Computed values

With HSE06+D3(BJ), we obtain for SnAu2F8 (space group #2) a computed Eg of 3.12 eV. Calculations on a (001) film of Ba4InO (about 9 Å thick (on the ordered crystal's own axes), with Sr for the outermost Ba) with HSEsol yield a computed Eg of 0.00 eV. Calculations on the (10-11) face of SrCa8Bi6 (space group #148) (14.8 Å thick layer) with HSE06 yield a computed Eg of 0.86 eV. Calculations on a freestanding sheet of SnBr2 (space group #164) (1 monolayer) with HSE06 yield a computed Eg of 3.03 eV. Experimentally, bulk SnBr2 (Pnma) has a band gap of 3.4 eV.